Computed values

monoclinic Mg₂CdSnTe₄ (P2/m) by DFT (r2SCAN) -> mean Mg–neighbor distance (6 nearest neighbors) 2.996 Å
monoclinic Mg₃Cd₃HfO₈ (C2/m) by DFT (r2SCAN) -> mean Mg–neighbor distance (6 nearest neighbors) 2.234 Å, mean Cd–neighbor distance (6 nearest neighbors) 2.299 Å
triclinic SrMg₄AsP₇ (P1) by DFT (r2SCAN) -> mean Mg–neighbor distance (6 nearest neighbors) 2.805 Å
triclinic H₄MgCdO₄ (P1) by DFT (r2SCAN) -> mean Mg–neighbor distance (6 nearest neighbors) 2.127 Å
monoclinic K₃MgCoBiO₆ (C2) by hybrid DFT (HSE06) -> mean Mg–neighbor distance (6 nearest neighbors) 2.169 Å, mean Co–neighbor distance (6 nearest neighbors) 2.184 Å
monoclinic Mg₄ZnHgO₆ (C2/m) by hybrid DFT (HSE06) -> mean Mg–neighbor distance (6 nearest neighbors) 2.147 Å, mean Zn–neighbor distance (6 nearest neighbors) 2.169 Å
monoclinic Mg₅AsP₇ (Cm) by DFT (r2SCAN) -> mean Mg–neighbor distance (6 nearest neighbors) 2.743 Å
monoclinic MgZn₂C₃N₆ (C2/m) by DFT (r2SCAN) -> mean Mg–neighbor distance (6 nearest neighbors) 2.182 Å, mean Zn–neighbor distance (6 nearest neighbors) 2.180 Å